rhombohedral Bi2Te3 in R-3m, interstitial Cl; HSE; minimum Cl–Te interatomic distance in charge state +1: 2.58 Å; minimum Cl–Bi interatomic distance in charge state -1: 3.01 Å
tellurium-I, Cl in an interstitial position (Cl_i); r²SCAN+rVV10; minimum Cl–Te interatomic distance in charge state +1: 2.57 Å; minimum Cl–Te interatomic distance in charge state -1: 2.88 Å